Crystal & Space group & Method & Result \\
\hline
ZnSiN2 & P-6m2, No. 187 & DFT-LDA & elastic tensor component C44 9.45 GPa \\
VB & Fm-3m, No. 225 & DFT-LDA & elastic tensor component C44 116.0 GPa; Poisson's ratio from the Hill-averaged bulk and shear moduli 0.242; v_L (polycrystal) 9.354 km/s; S-wave velocity of the polycrystalline material 5.460 km/s; elastic-constant Debye temperature T_D 856.8 K \\